## ordered Hf0.5Zr1.5N (Cmmm), Nb_Hf, 1 in every 4 substituted
HSE06 results
substitution energy: 0.5 eV

## Ba3Sc2BiO9 (P-3m1), Sr_Ba (site 2 of 2), 1 in every 6 substituted
mBEEF results
remark: doubtful: it includes the strain energy of another functional's geometry
substitution energy: 0.2 eV

## Ta3Mo5 (P4/mmm), vanadium-for-Mo substitution (next to 2 Mo and 6 Ta), 1 in every 20 substituted
PET-OMat-S (machine-learned potential) results
substitution energy: 0.2 eV

## PdHgRh2O6 (Cmmm), S_O (2-fold site), 1 in every 18 substituted
LDA results
remark: doubtful: it includes the strain energy of another functional's geometry
substitution energy: 1.8 eV

## TaMo3Se7Te (P1), As_Se (site 1 of 7), 1 in every 14 substituted
PET-MAD-S 1.6 (machine-learned potential) results
remark: doubtful: it includes the strain energy of another functional's geometry
substitution energy: 1.1 eV

## Zr2TiGeO8 (P2), Si_Ge, 1 in every 4 substituted
MACE-MPA-0 (machine-learned potential) results
substitution energy: -2.6 eV

## Sc3Pt2Au (P4/mmm), Cu substituting for Pt, 1 in 8
PBEsol results
substitution energy: 1.7 eV

## Ga5Al2As6Sb (R3m), Mg_Al (next to 4 As), 1 in every 6 substituted
BEEF-vdW results
remark: doubtful: it includes the strain energy of another functional's geometry
substitution energy: 0.5 eV

## Nb2W2SeTe7 (P3m1), Bi_Te (site 6 of 7), 1 in every 21 substituted
HSE06 results
remark: doubtful: it includes the strain energy of another functional's geometry
substitution energy: 1.5 eV

## HfPt3Se6Te2 (P3m1), P_Se (site 2 of 6), 1 in every 18 substituted
HSE06+D3(BJ) results
substitution energy: 0.9 eV

## Sn3Ge4Si5 (Pm), B_Si (site 3 of 5), 1 in every 10 substituted
r²SCAN results
substitution energy: 1.1 eV

## TiRh3 (P63/mmc), Ru_Rh, 1 in every 18 substituted
HSE06 results
remark: doubtful: it includes the strain energy of another functional's geometry
substitution energy: 0.6 eV

## CaScCuSe3 (Cmcm), Pt_Cu, 1 in every 6 substituted
HSE06 results
remark: doubtful: it includes the strain energy of another functional's geometry
substitution energy: 1.4 eV

## chalcopyrite CuInSe2 (I-42d), Br substituting for Se, 1 in 16
r²SCAN results
substitution energy: 1.0 eV

## VSe (Cmcm), W_V, 1 in every 16 substituted
r²SCAN results
substitution energy: 3.7 eV

## defect chalcopyrite ZnGa2Se4, Bi_Zn, 1 in every 5 substituted
BEEF-vdW results
remark: doubtful: it includes the strain energy of another functional's geometry
substitution energy: 2.6 eV